DFT results

| compound | space group | system | functional | remark | hole effective mass (harmonic mean over directions) [mₑ] |
|---|---|---|---|---|---|
| orthorhombic VInO$_{4}$ | - | biaxially strained by +3% in the (001) plane | DFT (r2SCAN) | doubtful | 2.008 |
| triclinic C$_{4}$H$_{8}$N$_{10}$O$_{8}$ | P$\bar{1}$ | - | r2SCAN+D4 | doubtful | 6.868 |
| monoclinic Se$_{3}$S$_{2}$ | Cc | - | MS-PBEl | - | 1.490 |
| InCl3 | - | sheet, on the lattice of InBr3 | hybrid DFT (HSE06) | doubtful | 5.879 |